Computed values

[r2SCAN] Fe3GaSi2 (P-3m1), (10-13) slab, NSP calculation: workfunction = 4.75 eV
[r2SCAN] ScPd4Au4 (I4/mmm), (301) slab: workfunction = 4.76 eV
[r2SCAN] LaAl2 (lanthanum dialuminide) (P6/mmm), (10-11) slab: workfunction = 3.68 eV
[r2SCAN] CaGdPt4 (F-43m), (100) slab: workfunction = 3.37 eV